Computed values

compound & symmetry & system & functional & remark & result \\
\hline
Ga6NPAs4 & Pm & - & LDA & - & energy of formation -0.31 eV/atom \\
Ga7Ni2Sc & I4/mmm & in the ScPt2Ga7 lattice & PBEsol & - & density of states within about 0.2 eV of the Fermi level 0.310 states/eV per atom \\
Ti3MoSi4C8 & R3m & at 6 GPa & LAK & - & density of states within about 0.4 eV of the Fermi level 0.207 states/eV per atom \\
RhThAs & F-43m & - & r2SCAN+SOC & - & theoretical smallest direct gap 0.895 eV \\
CrBiF6 & R-3 & - & LDA+U & - & net moment 0.38 μB/atom \\
C24H15NF6O8S8 & P-1 & - & r2SCAN+D3(BJ) & doubtful: the cell isn't fully relaxed & mean electron mass 3.97 m_e \\
Pt4Cr3 & I4/mmm & - & r2SCAN-L & - & volume 13.9 Å³/atom \\
MoVP2 & P3m1 & - & LDA & - & density of states within about 0.4 eV of the Fermi level 0.530 states/eV per atom \\
Mg4Sb2S & I4/mmm & - & r2SCAN & - & density 3.713 g/cm³; mean distance to the nearest neighbour 2.544 Å; lattice constant a 4.763 Å; lattice constant c 14.70 Å; mean distance from the Mg site to its 2 nearest neighbours 2.523 Å \\
HgMg3TeSe3 & Imm2 & - & r2SCAN & - & volume 28.7 Å³/atom \\
CAl4I6O & R3m & - & rVV10 & - & energy of formation -0.66 eV/atom \\
In3Al3N2As4 & P3m1 & - & HSE06 & - & theoretical band gap 0.00 eV \\
CdBaO2 & P4/nmm & - & r2SCAN & - & theoretical smallest direct gap 2.242 eV \\
ZrIrAl & P-62m & - & optPBE-vdW & - & density of states within about 0.2 eV of the Fermi level 0.565 states/eV per atom \\
Mn4Fe8NiPd & C2 & - & PBEsol & doubtful & density 9.160 g/cm³; mean distance to the nearest neighbour 2.415 Å; lattice constant a 4.299 Å; lattice constant b 17.41 Å; lattice constant c 4.298 Å; β of the conventional cell 110.4 ° \\
Ni2Co3Ru3 & Immm & in the Fe3Co3Ni2 lattice & r2SCAN & doubtful & bulk modulus 287 GPa \\
WSnS4 & Pmma & - & PET-OMat-S (machine-learned potential) & - & bulk modulus 39 GPa \\
RuPdP & F-43m & - & PET-OMat-S (machine-learned potential) & - & energy of formation -0.49 eV/atom \\
C12H6N2O2S & P21/c & under 6 GPa pressure & LDA & - & mean electron mass 2.99 m_e \\
L12 Ni3Co & Pm-3m & - & r2SCAN+rVV10 & doubtful & density of states within about 0.2 eV of the Fermi level 1.469 states/eV per atom; mean Fermi velocity 2.233 10⁵ m/s \\
ZnGa2SnO6 & R3 & - & mBJ & - & mean electron mass 0.31 m_e \\
ordered GeSe0.25Te0.75 & Cm & - & SG4 & doubtful & hole mass (harmonic mean over directions) 0.050 m_e \\
Ni2Mo3Nb4 & P-3m1 & in the Nb4Mo3Ru2 lattice & HSE06 & - & density of states within about 0.2 eV of the Fermi level 0.893 states/eV per atom \\
Al3RhCd2 & R-3m & under 10 GPa pressure & r2SCAN & - & density of states within about 0.2 eV of the Fermi level 0.260 states/eV per atom; shear modulus (Hill average) 67.46 GPa; Young's modulus (Hill average) 176.1 GPa; elastic constant C11 226.6 GPa; elastic constant C12 87.63 GPa; elastic constant C13 114.8 GPa \\